Simulation summary

Task: estimate the RPBE//r2SCAN+rVV10 result for the etch step (*O)3Si(OH) + HF(g) + NH3(g) → (*O)2SiF(OH) + *OH + NH3(g) (HF breaking the Si-O back bond, with NH3 as the proton's relay) on α-quartz SiO2(10-10) with 7.6 vicinal silanols per nm² (1.31 nm² cell) (remark: r2SCAN+rVV10 missed its lab check on barriers).
Answer: activation energy from the adsorbed state 2.10 eV, transition-state energy relative to the separated reactants 1.32 eV and backward barrier from the surface-bound products 0.32 eV

Q: What does r2SCAN+rVV10 give for the etch step (*Ge)2(*SiH)GeH + I(g) → (*Ge)2(*SiH)Ge• + HI(g) (I• taking H) on Si0.5Ge0.5(100)-(2×1), with one H on each dimer atom (1.22 nm² cell) (remark: this method missed its lab check on barriers; a barrierless path may exist; a lower path may exist; no saddle was found; one random arrangement of the alloy; semilocal DFT tends to lower or remove radicals' barriers)?
A: The activation energy from the adsorbed state is 0.41 eV.

Q: What does RPBE//r2SCAN+rVV10 give for the etch step (*O)2(*SiH)SiH + H2O2(g) → (*O)2SiH(OH) + *SiH(OH) (H2O2 breaking the Si-Si dimer bond; O inserted in two of its back bonds) on mono-H-terminated Si(100)-(2×1) (one H bonded to each dimer atom) (1.18 nm² cell) (remark: r2SCAN+rVV10 missed its lab check on barriers; a lower path may exist; its electronic state is in doubt)?
A: The activation energy from the adsorbed state is 0.90 eV, the transition-state energy relative to the separated reactants is 1.05 eV, the barrier height for the reverse reaction is 6.11 eV and the effective activation energy Ea,eff (largest uphill climb from any state to a later one) is 1.05 eV.

Task: estimate the HSE06-D3(BJ)//r2SCAN+rVV10 result for the reaction N-H* + Hf(OtBu)4 → N-Hf(OtBu)3* + tBuOH (Hf(OtBu)4 = tetrakis(tert-butoxo)hafnium) at a full inhibitor layer of acetylacetone (enol) (bound by Hacac + NH2* → C5H7O2* + NH3; 3.4 per nm²), less one molecule per cell, on a-Si3N4 surface bearing 4.3 NH2 groups and 4.3 NH groups per nm² (1.16 nm² cell) (remark: not checked against measurements; a higher saddle may lie on the way; crowded by its periodic images; its edge-sharing tetrahedra may be unusually reactive; one patch of a glass that a learned potential made; the slab has a lower form).
Answer: activation barrier from the adsorbed state 4.24 eV